First-principles data

the Bethe-Salpeter equation (on r2SCAN's bands) gives ordered Cs₀.₄Li₀.₆I in C2/m, no. 12 a total oscillator strength per unit volume of the lowest-energy bright exciton of 1.61 per nm³, a BSE-calculated electron–hole binding energy of the lowest-lying spin-singlet exciton of 0.537 eV and an energy offset ΔE of the lowest optically bright exciton from the lowest singlet state of 0.000 meV.

the Bethe-Salpeter equation (on r2SCAN's bands) gives Ga(NH₃)F₃ in Aem2, no. 39 a total oscillator strength per unit volume of the lowest-energy bright exciton of 0.37 per nm³, a singlet–triplet exchange splitting of the lowest exciton of 570.2 meV, an oscillator strength of the first bright exciton along its strongest polarization direction of 1.1 per nm³, a BSE-calculated electron–hole binding energy of the lowest-lying spin-singlet exciton of 1.122 eV and an energy offset ΔE of the lowest optically bright exciton from the lowest singlet state of 0.000 meV.

the Bethe-Salpeter equation (on r2SCAN's bands) predicts that orthorhombic K₃SbS₄ has a total oscillator strength per unit volume of the lowest-energy bright exciton of 0.31 per nm³, a singlet–triplet exchange splitting of the lowest exciton of 323.2 meV, an oscillator strength of the first bright exciton along its strongest polarization direction of 0.9 per nm³, a BSE-calculated electron–hole binding energy of the lowest-lying spin-singlet exciton of 1.110 eV, an energy offset ΔE of the lowest optically bright exciton from the lowest singlet state of 490 meV and an energy spacing from the lowest singlet exciton (S1) to the first nondark one of 485 meV.

the Bethe-Salpeter equation (on r2SCAN's bands) predicts that K2Al2As2O7 in P63mc has a total oscillator strength per unit volume of the lowest-energy bright exciton of 3.95 per nm³, a singlet–triplet exchange splitting of the lowest exciton of 1040.0 meV, an oscillator strength of the first bright exciton along its strongest polarization direction of 5.9 per nm³, a BSE-calculated electron–hole binding energy of the lowest-lying spin-singlet exciton of 1.520 eV, an energy offset ΔE of the lowest optically bright exciton from the lowest singlet state of 0.000 meV and an energy spacing from the lowest singlet exciton (S1) to the first nondark one of 0.000 meV.